Crystal	Symmetry	System	Functional	Remark	Result
sodium lithium silver iodide NaLi2AgI4	I-42m, No. 121	-	DFT (r2SCAN)	-	lattice constant a 6.626 angstrom; c lattice constant 13.21 angstrom; crystallographic density D_x 3.737 g/cm³; nearest-neighbor distance averaged over all atoms 2.831 angstrom; shortest Na–neighbor distance in the first coordination shell 3.037 angstrom; maximum distance from Na to its first-shell neighbors 3.037 angstrom
L12 VPd3	-	-	LAK	not the ground state; doubtful	net magnetic moment μ 0.37 μB per atom
Ca2PdO4	Cmmm	-	DFT (r2SCAN)	-	highest Gamma-point phonon wavenumber of the calculated cell 534.1 cm⁻¹
ordered GaP0.2Sb0.8	R3m, No. 160	on the lattice of In5PSb4	PET-OMat-S (machine-learned potential)	without LO-TO splitting	highest optical phonon frequency at Γ 262 cm⁻¹
intermetallic CoPd5	P-62m, No. 189	-	PET-OMat-S (machine-learned potential)	-	compression modulus 157 GPa
mercury indium fluoride HgInF5	Cmcm, No. 63	-	DFT (PBEsol)	-	isotropic shear modulus μ (Hill approximation) 15.81 GPa; E_VRH 43.77 GPa; highest Gamma-point phonon wavenumber of the calculated cell 501.5 cm⁻¹; Poisson's ratio from the Hill-averaged bulk and shear moduli 0.385; isotropic aggregate V_P 3.555 km s⁻¹; aggregate shear-wave velocity V_S 1.539 km s⁻¹
corundum vanadium trioxide	R-3c, No. 167	-3% biaxial strain in the (10-10) plane	hybrid DFT (HSE06)	-	net magnetic moment μ 0.80 μB per atom
BaSe3	P-421m	+1.2% uniaxial strain along [100]	DFT (PBEsol)	-	E_strain 0.431 meV atom⁻¹; axial stress under uniaxial loading (tensile positive) 0.424 GPa